When As₂SeS₂ in Pnma is calculated with DFT-r2SCAN, the ε_elec from r2SCAN is 6.57.
We ran DFT-r2SCAN on Mg2Si2As3P in C2 and found that its ε_elec from r2SCAN is 8.46.
When AlB₄P₄N in R3m is calculated with DFT-r2SCAN, the ε_elec from r2SCAN is 7.91.
When BaTiO₄BF in P6₃ is calculated with DFT-r2SCAN, the ε_elec from r2SCAN is 3.39.